{"formula": "α-cristobalite SiO2(101) at a hydroxyl coverage of 4.9 nm⁻² (one OH per silanol Si)", "case": "reaction O-BCl2* + N2H4 → O-BCl(NHNH2)* + HCl (co-reactant's ligand exchange; following O-H* + BCl3 → O-BCl2* + HCl; the grafted B is bonded to one O of the surface), lateral cell size 1.63 nm²", "xc": "r2SCAN+rVV10", "remark": "the saddle covers only part of the step; charges from the smooth valence density", "net charge on the reacting B atom from Bader analysis of the transition state [e]": 2.23, "net charge on the reacting Cl atom from Bader analysis of the transition state [e]": -0.73, "net charge on the reacting N atom from Bader analysis of the transition state [e]": -1.15, "net charge on the reacting H atom from Bader analysis of the transition state [e]": 0.56}